crystal, space group, system, theory, remark, result
ZnSiO₃ (zinc metasilicate), Ibam, "Mn dopant on a Si site (Mn_Si), 1 in 8", AM05, doubtful, calculated widest gap in the density of states around E_F 0.761 eV
GaMg₆O₈, Fm-3m, "neutral Mg self-interstitial (Mgᵢ), 30-atom cell, from the pure elements", HSE06 hybrid DFT, doubtful: it includes the strain energy of another functional's geometry, E_f -9.8 eV
NbHf₃N₄, R-3m, -, PET-OMat-S (machine-learned potential), without LO-TO splitting, highest Γ-point phonon frequency 532 cm-1
CuAg₇, P4/mmm, "(1 1 0) face, 6.1 Å film", EAM (force field), -, specific surface energy 1.0 J m⁻²
TaSe₂ (tantalum diselenide), R-3m, "two-dimensional structure, 3 layers", HSE06+D3(BJ), -, "near-Fermi-level density of states (DOS, window half-width ≈ 0.2 eV) 0.465 states/eV per atom"
NiS₂ (nickel disulfide), P2₁/c, "two-dimensional structure, 1 layer", optB88-vdW, -, electron affinity (EA) 4.6 eV
Ga₅Mg, R32, -, TM, -, "near-Fermi-level density of states (DOS, window half-width ≈ 0.4 eV) 0.384 states/eV per atom"
RhHfAs, P-62m, "(10-10) face, 22.9 Å film", DFT (PBEsol), -, work function φ 3.8 eV
Be₂RaP₂, I4/mmm, "(1 0 0) face, 11.3 Å film", BEEF-vdW, doubtful: it includes the strain energy of another functional's geometry, specific surface energy 0.8 J m⁻²
PdSe₆I₂, -, two-dimensional structure, r²SCAN+D3(BJ), -, electron affinity (EA) 4.5 eV
Sr₄Ba₄SiGe₃, P-43m, -, r²SCAN-L, doubtful: it includes the strain energy of another functional's geometry, mixing energy relative to BaSrSi and BaSrGe in the F-43m structure -0.094 meV/atom
Y₄SnC₂Bi, P-6m2, "(11-20) face, 9.0 Å film", DFT (PBEsol), -, specific surface energy 1.3 J m⁻²